DFT results

r²SCAN+rVV10 run on CsVO3 (Pbcm, No. 57) finished: net magnetic moment μ = 0.00 μB/atom
HSE06 run on Pb4O7 (P-1, No. 2) finished: formation enthalpy = -0.76 eV atom⁻¹
r²SCAN+rVV10 run on Cd6ZnSb2Te4 (C2, No. 5), (016) surface plane finished: E_surf = 0.40 J/m²
r²SCAN run on NbGeSb (P4/nmm, No. 129), (001) surface plane finished: vacuum work function = 4.96 eV
HSE06 run on SnGe2Si (I-42d, No. 122) finished: calculated minimum direct band gap = 1.03 eV, calculated fundamental gap including spin–orbit effects = 0.85 eV
r²SCAN run on ZnGaPS (R3m, No. 160) finished: bulk modulus B_0 = 82 GPa
r²SCAN+U run on SrY2Co2Si3O12 (I41/acd) finished: bulk modulus B_0 = 161 GPa
r²SCAN run on SmCoGe2 (Cmcm, No. 63), (001) surface plane finished: r²SCAN adsorption energy E_ads of molecularly adsorbed CH4 = -0.21 eV